Simulation summary

Q: What does r2SCAN give for orthorhombic ordered Ge$_{0.0625}$Si$_{0.9375}$ (Amm2) (+0.5% biaxial strain in the (010) plane)?
A: The longest distance from Ge to its first shell of neighbours is 2.402 Å and the strain normal to the (010) plane is -0.229 %.

Task: estimate the PBEsol result for monoclinic SnGeSiN$_4$ (Pm) (+0.5% uniaxial strain along [100]).
Answer: longest distance from Ge to its first shell of neighbours 1.886 Å and mean transverse strain -0.131 %

Task: estimate the PBEsol result for orthorhombic ordered NiGe$_{0.5}$Si$_{0.5}$ (Pmc2$_1$) (-1.2% biaxial strain in the (001) plane).
Answer: longest distance from Ge to its first shell of neighbours 2.412 Å and strain normal to the (001) plane 1.477 %

Q: What does PBE give for PdNi3Ge2Si2 (Pm) (-2% biaxial strain in the (001) plane)?
A: The longest distance from Ge to its first shell of neighbours is 2.723 Å and the strain normal to the (001) plane is 2.479 %.

Q: What does PBEsol give for orthorhombic ordered YRe$_2$Si$_{0.5}$Ge$_{0.5}$C (Amm2) (-1.6% biaxial strain in the (001) plane)?
A: The longest distance from Ge to its first shell of neighbours is 2.490 Å and the strain normal to the (001) plane is 1.464 %.

Task: estimate the PBEsol result for GeSi3O8 (C2/m) (+2.4% biaxial strain in the (001) plane).
Answer: longest distance from Ge to its first shell of neighbours 1.909 Å and strain normal to the (001) plane -2.231 %

Q: What does PBE give for orthorhombic ordered W$_{0.5}$Mo$_{0.5}$Ge$_{0.5}$Si$_{1.5}$ (Amm2) (-0.75% uniaxial strain along [010])?
A: The longest distance from Ge to its first shell of neighbours is 2.677 Å and the mean transverse strain is 0.107 %.

Q: What does PBEsol give for monoclinic Ti$_3$GeO$_8$ (Pm) (+1% uniaxial strain along [010])?
A: The longest distance from Ge to its first shell of neighbours is 1.927 Å and the mean transverse strain is 0.260 %.

Q: What does PBEsol give for Li4GeO4 (P-1)?
A: The longest distance from Ge to its first shell of neighbours is 1.788 Å.

Q: What does PBEsol give for Sn2GeSiO8 (P2/m) (-3% biaxial strain in the (001) plane)?
A: The longest distance from Ge to its first shell of neighbours is 1.898 Å and the strain normal to the (001) plane is 3.526 %.

Task: estimate the PBE result for orthorhombic ordered TiGe$_{0.5}$Si$_{1.5}$ (C222) (-1.2% uniaxial strain along [001]).
Answer: longest distance from Ge to its first shell of neighbours 2.823 Å and mean transverse strain 0.088 %

Q: What does PBEsol give for monoclinic PdPtGeSi (Pm) (at 5 GPa)?
A: The longest distance from Ge to its first shell of neighbours is 2.880 Å and the change in volume is -2.757 %.

Task: estimate the LDA result for monoclinic ordered Si$_{0.5}$Ge$_{0.25}$Sn$_{0.25}$ (Cm) (-1.2% uniaxial strain along [100]).
Answer: longest distance from Ge to its first shell of neighbours 2.607 Å and mean transverse strain 0.307 %

Task: estimate the rev-vdW-DF2 result for Ge2Ga2Te5 (R3m) (+0.75% biaxial strain in the (0001) plane) (remark: doubtful: the result may have an error that comes from the set-up or the analysis).
Answer: longest distance from Ge to its first shell of neighbours 3.114 Å

Q: What does r2SCAN give for orthorhombic ordered PtGe$_{0.5}$Si$_{0.5}$ (Pmma) (-2% biaxial strain in the (001) plane)?
A: The longest distance from Ge to its first shell of neighbours is 2.575 Å and the strain normal to the (001) plane is 1.518 %.

Q: What does PBE give for monoclinic ordered Ge$_{0.5}$Si$_{0.5}$O$_2$ (P2$_1$) (-1.5% biaxial strain in the (001) plane)?
A: The longest distance from Ge to its first shell of neighbours is 1.768 Å and the strain normal to the (001) plane is 0.276 %.